First-principles data

## InGaZnO4 (amorphous, quench rate = 3 K/ps), In atom (bonded to 5 O; to 6 O without the defect; 3.67 Å from the defect) at interstitial H (charge -1; as a hydroxyl; nearest metals Ga at 2.4 Å, Ga at 2.4 Å, Zn at 2.5 Å, In at 3.1 Å and In at 3.2 Å)
r²SCAN results
remark: not checked against measurements; a learned potential made the glass; metals trap two of the electrons, and in HSE06 such forms are almost never as stable as charge +1; includes a lasting rearrangement of the glass; without the cell's charged background, about 0.2 eV higher per unit of positive charge; with the core hole its sign may differ
initial-state contribution to the In 1s binding energy shift from the average over In atoms in the defect-free film: 0.41 eV
initial-state In 1s core-level binding energy shift relative to the same atom in the defect-free structure: 0.36 eV